compound & system & method & remark & quadrupole coupling eQVzz/h of ¹¹⁵In [MHz] \\
\hline
bixbyite diindium trioxide & Rh substitutional on In (Rh$_{\mathrm{In}}$), charge +1, spin 1/2, on the In site with 6 O at a mean 2.18 Å, about Ci symmetry, nucleus: In with 6 O at 2.11 to 2.29 Å, 3.34 Å from the atom with the most spin, mean of 2 alike & PBEsol on HSE06 geometries & the sign means little, as η is near 1 & -142 \\